First-principles data

Compound & Space group & System & Method & Remark & Calculated band gap E$_{g}$ [eV] \\
\hline
Cs$_{3}$Na$_{3}$As$_{2}$ & R-3m & - & r²SCAN0 & - & 1.53 \\
Ag$_{2}$Al & P2$_{1}$/m & (010) surface plane, film thickness 8.9 Å & HSE06 & - & 0.00 \\
YFe$_{4}$Si$_{2}$ & P4$_{2}$/mnm & - & HSE06 & - & 0.00 \\
Ag$_{4}$Zn$_{4}$Al$_{3}$GaTe$_{12}$ & P1 & - & r2SCAN & - & 0.88 \\
SrCaCu$_{4}$Al$_{6}$ & P6/mmm & - & HSE06 & - & 0.00 \\
Sr$_{2}$Ag$_{2}$ZrS$_{5}$ & C2/m & (010) surface plane, film thickness 3.9 Å & HSE06 & - & 3.86 \\
Pt2Ni5 & C2/m & (100) surface, 4.0 Å film & HSE06 & - & 0.00 \\
ZrPdSb & Pnma & (001) surface plane, film thickness 7.9 Å & HISS & - & 0.00 \\
Au$_{4}$Cu$_{4}$In & I4/m & (100) surface plane, film thickness 4.0 Å & HSE06 & - & 0.00 \\
SbSeO & C2 & - & r²SCAN+D3(BJ) & - & 1.07 \\
HgSb2 & I41/amd & - & HSE06 & - & 0.00 \\
BeZn$_{2}$SeTe$_{2}$ & P3m1 & - & BEEF-vdW & - & 0.90 \\
PbSnSTe & P2$_{1}$/m & (110) surface plane, film thickness 11.0 Å & HSE06 & - & 1.40 \\
cadmium cyanamide & I-42d & (110) surface plane, film thickness 13.8 Å & HSE06 & - & 3.42 \\
diniobium carbide & - & slab model of the (010) surface, roughly 8 angstroms thick & N12 & - & 0.00 \\
Rb4IrO4 & I4/m & - & HISS & not the ground state & 3.16 \\